1. trigonal gallium aluminum nitride (GaAlN2) (No. 156), (11-20) surface, film thickness 7.9 Å: PBE mean distance to the nearest neighbour 1.872 Å, distance between the film's outermost nuclei 6.459 Å, shortest distance between two atoms 1.803 Å
2. tetragonal TaZrCu intermetallic (No. 107), V_Zr^0 defect, 27-atom supercell: r2SCAN density of states within about 0.4 eV of the Fermi level 0.852 states/eV per atom
3. monoclinic In2Ga4PAs5 (No. 6), Ti_In defect (next to 2 As and 2 P), substituted fraction x = 1/4: HSE06 calculated gap between filled and empty levels 0.951 eV, net spin moment of the cell 1 μB, largest spin moment on one atom 0.887 μB
4. MgCdIn4S8 (F-43m): PBE mean electron mass 0.13 electron masses